{"formula": "HgPbBaO2Br2", "sg": "#8", "case": "neutral Br antisite on the Pb site (Br(Pb)), 28-atom cell, chemical potentials of the pure elements", "xc": "AM05", "remark": "doubtful: it includes the strain energy of another functional's geometry", "ΔE_f [eV]": 3.85}
{"formula": "ScVP2O8", "sg": "C2/m", "case": "neutral V interstitial, 36-atom cell, from the pure elements", "xc": "DFT-HSE06", "remark": "doubtful: it includes the strain energy of another functional's geometry", "ΔE_f [eV]": -0.26}